Simulation summary

DFT-HSE06 predicts that F on O's site next to Y on Hf's site in HfO2 (space group Pca21) (charge -1, spin 1/2, on the O site with 3 Hf at a mean 2.10 Å, about C1 symmetry, nucleus: O with 3 Hf at 2.05 to 2.17 Å and 1 Y at 2.91 Å, 2.17 Å from the atom with the most spin) (remark: this charge is never the stable one; the electron may be partly the host's own) has a principal component of A(¹⁷O) with the smallest absolute value of -7.09 MHz, a ¹⁷O HFC principal value A_ii (second largest in magnitude) of -7.36 MHz, a ¹⁷O principal hyperfine coupling constant (largest in magnitude) of -24.1 MHz and a core contribution to the ¹⁷O Fermi contact term of 3.97 MHz.
RPBE//rev-vdW-DF2 gives CH2CNH* dissociation to CH2CN* + H* on the HfN(100) surface exposing both Hf and N an activation barrier relative to the adsorbed reactant of 1.17 eV and an E_TS − E(gas-phase reactant) of -0.61 eV.
PBEsol on r²SCAN geometries gives Os diffusion by exchange with a vacancy in hafnium monocarbide (space group Fm-3m) (on C's site, paired with a vacancy of C, rich limits set by the pure elements or spontaneous vacancies, ignoring other compounds) (remark: the same calculation in r2SCAN missed its lab check; diffusion in real samples may be far faster) an E_a for diffusion, equilibrium c_v, Hf-rich of 1.95 eV and an E_a for diffusion, equilibrium c_v, C-rich of 3.16 eV.
harmonic transition-state theory on optB88-vdW//rev-vdW-DF2 gives Ta(CH3O)4* dissociation into Ta(CH3O)3* + CH3O* on the nitrogen-terminated (10-11) surface of ε-TaN (remark: the same calculation in rev-vdW-DF2 missed its lab check on barriers) a lg(k_fwd/s⁻¹) at 200 °C of 7.5, a lg(k_fwd/s⁻¹) at 300 °C of 8.7, a lg(k_fwd/s⁻¹) at 400 °C of 9.5 and a log10 of the site-normalized backward rate constant in s⁻¹ at unit coverages, 300 °C of 5.2.